Calculated properties

Calculations on a single Fe adatom at an A step (with a square microfacet) of Pd(111) with transition-state theory on r2SCAN+rVV10 with PBEsol's prefactor (remark: this method missed its lab check on barriers; the adatom is metastable, as it's lower once it enters or rearranges the surface; the slab's magnetism may be an artefact; only a scale, as the barrier is under 3 kT) yield a rate per path of hopping on the terrace (250 °C) of 2.2e+11 s⁻¹ and a rate per path of hopping on the terrace (400 °C) of 4e+11 s⁻¹.
Calculations on an isolated Ni adatom at the B-type step (triangular microfacet) on Pt(111) with transition-state theory on PBEsol (remark: the same calculation in r2SCAN+rVV10 missed its lab check on barriers) yield a rate per path of hopping on the terrace (25 °C) of 1.8e+08 s⁻¹, a rate per path of hopping on the terrace (100 °C) of 1.3e+09 s⁻¹, a rate per path of hopping on the terrace (250 °C) of 1.2e+10 s⁻¹ and a rate per path of hopping on the terrace (400 °C) of 4.1e+10 s⁻¹.